Relaxed structures from a DFT study of interstitial Li at the Ga core of the Lomer edge dislocation in GaAs (F-43m)

They can include metastable forms and reference structures, such as a clean host or a free molecule. Learned potentials proposed many of the starting structures, and made any amorphous part.

The defect in the dipole's cell (As280Ga280Li, charge +1), relaxed in r2SCAN:
561
Lattice="19.9079 -20.1493 -2.0116 19.9108 20.1493 1.9971 0 0 16.0337" pbc="T T T"
Ga 19.937 -18.005 -0.007
As 22.026 -16.56 -0.009
As 18.066 -16.51 -0.008
Ga 24.431 -12.281 -0.009
Ga 20.439 -12.249 -0.008
Ga 16.545 -12.142 -0.006
Ga 12.631 -11.979 -0.005
As 26.512 -10.885 -0.01
As 18.531 -10.753 -0.007
As 22.453 -10.812 -0.009
As 10.615 -10.674 -0.005
As 14.638 -10.678 -0.006
Ga 8.63 -6.681 -0.003
Ga 12.6 -6.681 -0.005
Ga 16.503 -6.567 -0.006
Ga 20.373 -6.479 -0.009
Ga 24.382 -6.47 -0.01
Ga 28.47 -6.378 -0.011
Ga 32.581 -6.379 -0.012
As 10.615 -5.369 -0.005
As 6.727 -5.227 -0.004
As 14.504 -5.227 -0.005
As 18.359 -5.041 -0.009
As 22.322 -5.03 -0.009
As 26.359 -4.976 -0.011
As 34.691 -4.977 -0.012
As 30.525 -4.855 -0.011
Ga 9.372 -1.267 -0.03
Ga 11.86 -1.269 -0.029
Ga 5.527 -0.833 -0.002
Ga 15.704 -0.833 -0.007
Ga 1.528 -0.747 -0.002
Ga 19.704 -0.747 -0.008
Ga 23.734 -0.701 -0.009
Ga 37.317 -0.7 -0.014
Ga 27.822 -0.621 -0.011
Ga 33.229 -0.621 -0.013
As 19.547 -19.405 1.997
Ga 18.288 -15.096 1.997
Ga 22.252 -15.139 1.998
As 20.325 -13.671 1.997
As 24.34 -13.732 1.997
As 16.475 -13.518 1.998
Ga 18.532 -9.361 1.998
Ga 22.456 -9.367 1.995
Ga 26.502 -9.394 1.994
Ga 30.525 -9.401 1.993
Ga 10.615 -9.335 2
Ga 14.629 -9.335 1.998
As 8.605 -8.02 2.001
As 12.624 -8.019 1.999
As 16.578 -7.933 1.998
As 20.472 -7.901 1.996
As 24.466 -7.931 1.994
As 28.512 -7.876 1.993
Ga 10.615 -4.042 2
Ga 6.827 -3.871 2.001
Ga 14.405 -3.872 1.999
Ga 18.175 -3.633 1.997
Ga 22.138 -3.6 1.995
Ga 26.225 -3.521 1.994
Ga 34.826 -3.522 1.992
Ga 30.526 -3.362 1.993
As 8.788 -2.523 2
As 12.443 -2.525 2.001
As 5.109 -2.22 2.003
As 16.123 -2.219 1.998
As 20.056 -2.15 1.997
As 24.063 -2.119 1.995
As 36.987 -2.119 1.99
As 28.225 -2.024 1.994
As 32.826 -2.024 1.992
Li 10.619 0.308 1.995
Ga 8.066 1.932 2.002
Ga 13.167 1.931 1.999
Ga 4.02 2.094 2.003
Ga 17.212 2.094 1.997
Ga 21.203 2.144 1.996
Ga 25.134 2.205 1.996
Ga 35.918 2.206 1.99
Ga 28.793 2.682 1.993
Ga 32.258 2.682 1.992
As 10.614 3.104 2
As 6.187 3.5 2.002
As 15.046 3.499 1.999
As 19.114 3.59 1.997
As 23.075 3.638 1.996
As 26.772 3.933 1.994
As 34.28 3.934 1.992
As 30.526 4.279 1.993
Ga 8.601 7.721 2.001
Ga 12.632 7.72 2
Ga 16.71 7.868 1.998
Ga 20.703 7.9 1.996
Ga 24.596 8.007 1.995
Ga 28.511 8.17 1.994
As 10.617 9.243 2
As 14.629 9.264 1.999
As 18.689 9.336 1.998
As 22.611 9.396 1.995
As 26.503 9.47 1.994
Ga 24.639 13.583 1.994
Ga 16.761 13.678 1.999
Ga 20.768 13.67 1.997
As 18.82 15.12 1.997
As 22.782 15.108 1.995
Ga 19.944 -18.004 4.001
As 22.039 -16.564 4.001
As 18.07 -16.511 4.001
Ga 24.43 -12.28 4.002
Ga 20.438 -12.248 4.001
Ga 16.545 -12.142 4.003
Ga 12.631 -11.979 4.004
As 26.512 -10.885 3.998
As 18.53 -10.753 4.002
As 22.452 -10.811 4
As 10.615 -10.674 4.005
As 14.638 -10.678 4.003
Ga 8.63 -6.681 4.005
Ga 12.601 -6.681 4.003
Ga 16.503 -6.567 4.003
Ga 20.373 -6.479 4.001
Ga 24.382 -6.47 3.999
Ga 28.47 -6.378 3.998
Ga 32.581 -6.379 3.997
As 10.615 -5.369 4.004
As 6.727 -5.227 4.005
As 14.504 -5.227 4.003
As 18.36 -5.041 4.002
As 22.322 -5.03 4
As 26.359 -4.976 3.998
As 34.691 -4.977 3.996
As 30.525 -4.855 3.997
Ga 9.372 -1.266 4.029
Ga 11.86 -1.267 4.029
Ga 5.527 -0.833 4.007
Ga 15.703 -0.833 4.002
Ga 1.528 -0.747 4.008
Ga 19.704 -0.747 4.002
Ga 23.734 -0.701 4
Ga 37.317 -0.7 3.995
Ga 27.822 -0.621 3.998
Ga 33.229 -0.621 3.996
As 7.735 0.528 4.011
As 13.495 0.528 4.008
As 3.665 0.695 4.01
As 17.566 0.696 4.004
As 21.592 0.744 4.001
As 25.626 0.817 4
As 35.426 0.818 3.994
As 29.282 1.344 3.998
As 31.769 1.345 3.997
Ga 10.616 4.631 4.022
Ga 6.398 4.924 4.02
Ga 14.835 4.923 4.017
Ga 18.889 5.01 4.004
Ga 22.853 5.053 4.001
Ga 26.68 5.306 3.998
Ga 34.371 5.306 3.996
Ga 30.526 5.578 3.997
As 8.583 6.212 4.005
As 12.649 6.211 4.003
As 16.8 6.416 4.005
As 20.816 6.478 4.002
As 24.666 6.631 3.999
As 28.516 6.837 3.998
As 32.535 6.838 3.996
Ga 14.64 10.755 4.004
Ga 18.686 10.781 4.002
Ga 22.61 10.788 4
Ga 26.513 10.813 3.999
As 16.676 12.218 4.003
As 20.669 12.248 4.001
As 24.563 12.216 3.999
As 12.63 12.273 4.004
Ga 19.004 16.55 4.002
Ga 22.967 16.516 4.001
As 21.086 17.999 4.001
As 19.55 -19.404 6.006
Ga 18.289 -15.096 6.005
Ga 22.255 -15.14 6.005
As 20.326 -13.672 6.005
As 24.345 -13.737 6.003
As 16.475 -13.518 6.007
Ga 18.531 -9.36 6.007
Ga 22.456 -9.367 6.004
Ga 26.502 -9.394 6.003
Ga 30.525 -9.401 6.002
Ga 10.615 -9.333 6.009
Ga 14.628 -9.334 6.007
As 8.605 -8.018 6.01
As 12.624 -8.017 6.009
As 16.578 -7.932 6.008
As 20.472 -7.901 6.006
As 24.466 -7.93 6.003
As 28.512 -7.876 6.002
Ga 10.615 -4.048 6.012
Ga 6.835 -3.862 6.004
Ga 14.396 -3.862 6.002
Ga 18.17 -3.629 6.006
Ga 22.137 -3.599 6.004
Ga 26.225 -3.521 6.002
Ga 34.827 -3.521 6
Ga 30.526 -3.361 6.001
As 8.798 -2.52 6.027
As 12.433 -2.521 6.027
As 5.113 -2.215 6.015
As 16.118 -2.214 6.01
As 20.054 -2.15 6.006
As 24.062 -2.119 6.004
As 36.988 -2.119 5.999
As 28.225 -2.024 6.002
As 32.826 -2.024 6
Ga 8.182 1.919 6.018
Ga 13.05 1.919 6.014
Ga 4.046 2.099 6.014
Ga 17.187 2.099 6.008
Ga 21.196 2.145 6.005
Ga 25.131 2.205 6.004
Ga 35.92 2.206 5.999
Ga 28.793 2.682 6.002
Ga 32.259 2.682 6.001
As 10.615 3.104 6.017
As 6.236 3.468 6.011
As 14.996 3.467 6.009
As 19.102 3.585 6.006
As 23.07 3.637 6.005
As 26.77 3.933 6.003
As 34.281 3.933 6
As 30.526 4.278 6.001
Ga 8.601 7.721 6.011
Ga 12.632 7.72 6.01
Ga 16.711 7.869 6.009
Ga 20.703 7.9 6.006
Ga 24.596 8.007 6.004
Ga 28.511 8.17 6.002
As 10.617 9.243 6.009
As 14.629 9.264 6.007
As 18.689 9.337 6.007
As 22.611 9.396 6.004
As 26.503 9.47 6.003
Ga 24.64 13.583 6.004
Ga 16.761 13.678 6.007
Ga 20.768 13.67 6.006
As 18.82 15.12 6.006
As 22.782 15.108 6.006
Ga 19.946 -18.004 8.009
As 22.04 -16.564 8.008
As 18.071 -16.511 8.009
Ga 24.432 -12.283 8.007
Ga 20.439 -12.249 8.009
Ga 16.545 -12.142 8.011
Ga 12.631 -11.978 8.012
As 26.511 -10.884 8.007
As 18.53 -10.753 8.011
As 22.453 -10.813 8.008
As 10.615 -10.673 8.013
As 14.638 -10.678 8.011
Ga 8.629 -6.677 8.014
Ga 12.601 -6.676 8.012
Ga 16.498 -6.562 8.01
Ga 20.371 -6.477 8.009
Ga 24.381 -6.47 8.007
Ga 28.47 -6.378 8.006
Ga 32.581 -6.378 8.005
As 10.615 -5.367 8.019
As 6.729 -5.219 8.012
As 14.502 -5.219 8.01
As 18.357 -5.039 8.011
As 22.321 -5.029 8.009
As 26.359 -4.976 8.007
As 34.692 -4.976 8.005
As 30.525 -4.855 8.006
Ga 9.399 -1.22 8.024
Ga 11.832 -1.221 8.024
Ga 5.544 -0.82 8.018
Ga 15.687 -0.82 8.013
Ga 1.532 -0.744 8.017
Ga 19.699 -0.744 8.01
Ga 23.732 -0.7 8.008
Ga 37.319 -0.7 8.003
Ga 27.821 -0.621 8.007
Ga 33.23 -0.62 8.005
As 7.742 0.534 8.015
As 13.488 0.534 8.012
As 3.671 0.696 8.017
As 17.56 0.696 8.01
As 21.59 0.745 8.009
As 25.625 0.817 8.008
As 35.427 0.818 8.003
As 29.282 1.344 8.006
As 31.769 1.345 8.005
Ga 10.616 4.641 8.019
Ga 6.401 4.914 8.016
Ga 14.831 4.913 8.013
Ga 18.886 5.009 8.011
Ga 22.852 5.053 8.009
Ga 26.68 5.306 8.007
Ga 34.372 5.306 8.005
Ga 30.526 5.578 8.006
As 8.581 6.215 8.014
As 12.652 6.214 8.013
As 16.796 6.412 8.011
As 20.815 6.477 8.01
As 24.665 6.63 8.007
As 28.516 6.837 8.007
As 32.535 6.838 8.005
Ga 14.64 10.755 8.012
Ga 18.686 10.781 8.012
Ga 22.611 10.789 8.009
Ga 26.513 10.814 8.007
As 16.676 12.218 8.011
As 20.669 12.248 8.01
As 24.564 12.217 8.008
As 12.63 12.273 8.012
Ga 22.972 16.52 8.01
Ga 19.005 16.55 8.011
As 21.088 17.999 8.01
As 19.55 -19.404 10.013
Ga 18.289 -15.096 10.013
Ga 22.255 -15.14 10.012
As 20.326 -13.672 10.013
As 24.345 -13.737 10.012
As 16.475 -13.518 10.015
Ga 18.529 -9.358 10.014
Ga 22.455 -9.367 10.011
Ga 26.502 -9.394 10.011
Ga 30.525 -9.401 10.009
Ga 10.615 -9.331 10.017
Ga 14.628 -9.334 10.015
As 8.604 -8.017 10.018
As 12.626 -8.017 10.016
As 16.576 -7.929 10.015
As 20.471 -7.9 10.013
As 24.465 -7.93 10.011
As 28.512 -7.876 10.01
Ga 10.615 -4.026 10.017
Ga 6.841 -3.86 10.018
Ga 14.391 -3.86 10.016
Ga 18.167 -3.626 10.014
Ga 22.136 -3.598 10.012
Ga 26.224 -3.521 10.011
Ga 34.827 -3.521 10.009
Ga 30.526 -3.361 10.01
As 8.79 -2.51 10.017
As 12.441 -2.511 10.017
As 5.115 -2.214 10.019
As 16.115 -2.213 10.014
As 20.053 -2.149 10.014
As 24.062 -2.118 10.012
As 36.988 -2.118 10.007
As 28.225 -2.023 10.011
As 32.826 -2.024 10.009
Ga 8.18 1.918 10.019
Ga 13.051 1.918 10.015
Ga 4.048 2.1 10.02
Ga 17.184 2.1 10.014
Ga 21.195 2.145 10.013
Ga 25.131 2.205 10.012
Ga 35.921 2.206 10.007
Ga 28.793 2.682 10.01
Ga 32.259 2.682 10.009
As 10.616 3.107 10.017
As 6.236 3.47 10.018
As 14.995 3.469 10.016
As 19.1 3.585 10.014
As 23.07 3.637 10.013
As 26.77 3.933 10.011
As 34.281 3.933 10.009
As 30.526 4.278 10.01
Ga 8.6 7.722 10.018
Ga 12.633 7.722 10.017
Ga 16.71 7.866 10.015
Ga 20.703 7.9 10.014
Ga 24.596 8.007 10.012
Ga 28.511 8.171 10.011
As 10.617 9.243 10.017
As 14.63 9.265 10.016
As 18.688 9.335 10.015
As 22.611 9.397 10.013
As 26.503 9.47 10.011
Ga 24.644 13.588 10.01
Ga 16.761 13.679 10.016
Ga 20.77 13.672 10.014
As 18.821 15.12 10.015
As 22.784 15.11 10.014
Ga 19.944 -18.004 12.017
As 22.039 -16.564 12.016
As 18.07 -16.511 12.017
Ga 24.43 -12.28 12.013
Ga 20.438 -12.248 12.016
Ga 16.544 -12.142 12.019
Ga 12.631 -11.978 12.02
As 26.512 -10.885 12.015
As 18.53 -10.752 12.018
As 22.451 -10.811 12.015
As 10.615 -10.673 12.02
As 14.638 -10.678 12.019
Ga 8.629 -6.677 12.021
Ga 12.601 -6.677 12.019
Ga 16.498 -6.562 12.02
Ga 20.372 -6.478 12.017
Ga 24.381 -6.47 12.015
Ga 28.47 -6.378 12.014
Ga 32.581 -6.378 12.013
As 10.615 -5.368 12.014
As 6.729 -5.219 12.023
As 14.502 -5.219 12.022
As 18.358 -5.039 12.017
As 22.321 -5.029 12.016
As 26.358 -4.976 12.015
As 34.692 -4.976 12.013
As 30.525 -4.855 12.014
Ga 9.399 -1.22 12.009
Ga 11.832 -1.221 12.01
Ga 5.544 -0.82 12.021
Ga 15.687 -0.82 12.016
Ga 1.533 -0.744 12.024
Ga 19.699 -0.744 12.017
Ga 23.732 -0.7 12.016
Ga 37.319 -0.7 12.011
Ga 27.821 -0.621 12.015
Ga 33.23 -0.62 12.013
As 7.742 0.534 12.022
As 13.488 0.534 12.019
As 3.671 0.696 12.024
As 17.56 0.696 12.017
As 21.59 0.745 12.017
As 25.625 0.817 12.017
As 35.427 0.818 12.011
As 29.282 1.344 12.014
As 31.769 1.345 12.013
Ga 10.616 4.641 12.015
Ga 6.401 4.914 12.021
Ga 14.831 4.913 12.018
Ga 18.886 5.009 12.017
Ga 22.852 5.053 12.017
Ga 26.68 5.306 12.015
Ga 34.372 5.306 12.013
Ga 30.526 5.578 12.014
As 8.581 6.214 12.021
As 12.652 6.214 12.02
As 16.796 6.412 12.02
As 20.815 6.477 12.018
As 24.665 6.631 12.016
As 28.516 6.837 12.015
As 32.535 6.838 12.013
Ga 14.64 10.755 12.02
Ga 18.687 10.782 12.018
Ga 22.613 10.791 12.016
Ga 26.513 10.815 12.015
As 16.676 12.218 12.02
As 20.67 12.249 12.017
As 24.566 12.22 12.016
As 12.63 12.273 12.021
Ga 22.975 16.523 12.017
Ga 19.007 16.551 12.019
As 21.089 18 12.017
As 19.547 -19.405 14.022
Ga 18.288 -15.096 14.021
Ga 22.252 -15.139 14.019
As 20.325 -13.671 14.02
As 24.34 -13.732 14.018
As 16.475 -13.518 14.023
Ga 18.531 -9.36 14.022
Ga 22.456 -9.367 14.02
Ga 26.502 -9.394 14.019
Ga 30.525 -9.401 14.018
Ga 10.615 -9.333 14.025
Ga 14.628 -9.334 14.023
As 8.605 -8.018 14.025
As 12.624 -8.017 14.023
As 16.578 -7.933 14.022
As 20.472 -7.901 14.021
As 24.466 -7.931 14.019
As 28.512 -7.876 14.019
Ga 10.615 -4.048 14.021
Ga 6.835 -3.862 14.031
Ga 14.397 -3.862 14.03
Ga 18.17 -3.63 14.021
Ga 22.137 -3.599 14.02
Ga 26.225 -3.521 14.019
Ga 34.827 -3.521 14.017
Ga 30.526 -3.361 14.018
As 8.798 -2.52 14.006
As 12.433 -2.522 14.006
As 5.113 -2.215 14.024
As 16.118 -2.214 14.019
As 20.054 -2.15 14.021
As 24.062 -2.119 14.02
As 36.988 -2.119 14.015
As 28.225 -2.024 14.019
As 32.826 -2.024 14.017
Ga 8.182 1.919 14.02
Ga 13.05 1.919 14.016
Ga 4.046 2.099 14.026
Ga 17.187 2.099 14.019
Ga 21.196 2.145 14.021
Ga 25.131 2.205 14.021
Ga 35.92 2.206 14.015
Ga 28.793 2.682 14.018
Ga 32.259 2.682 14.017
As 10.615 3.104 14.017
As 6.236 3.468 14.025
As 14.996 3.467 14.023
As 19.101 3.585 14.022
As 23.07 3.637 14.021
As 26.77 3.933 14.019
As 34.281 3.933 14.017
As 30.526 4.278 14.018
Ga 8.601 7.721 14.024
Ga 12.632 7.72 14.023
Ga 16.712 7.869 14.021
Ga 20.704 7.901 14.021
Ga 24.596 8.007 14.02
Ga 28.511 8.171 14.018
As 10.617 9.243 14.026
As 14.629 9.264 14.024
As 18.69 9.337 14.022
As 22.611 9.397 14.02
As 26.503 9.47 14.019
Ga 24.644 13.588 14.021
Ga 16.762 13.679 14.024
Ga 20.77 13.671 14.022
As 18.821 15.12 14.022
As 22.784 15.11 14.02
As 7.736 0.528 16.026
As 13.495 0.528 16.022
As 3.665 0.695 16.03
As 17.566 0.695 16.023
As 21.592 0.744 16.025
As 25.626 0.817 16.025
As 35.426 0.818 16.019
As 29.282 1.344 16.023
As 31.769 1.345 16.022
Ga 10.616 4.631 16.012
Ga 6.398 4.924 16.017
Ga 14.835 4.923 16.014
Ga 18.889 5.01 16.024
Ga 22.853 5.053 16.025
Ga 26.68 5.306 16.023
Ga 34.371 5.306 16.021
Ga 30.526 5.578 16.022
As 8.583 6.212 16.031
As 12.649 6.211 16.03
As 16.8 6.416 16.025
As 20.816 6.478 16.025
As 24.666 6.631 16.024
As 28.516 6.837 16.023
As 32.535 6.838 16.021
Ga 14.64 10.755 16.028
Ga 18.686 10.781 16.027
Ga 22.611 10.789 16.024
Ga 26.513 10.814 16.024
As 16.676 12.218 16.028
As 20.669 12.248 16.025
As 24.564 12.217 16.023
As 12.63 12.273 16.029
Ga 22.972 16.519 16.025
Ga 19.005 16.55 16.027
As 21.088 17.999 16.025
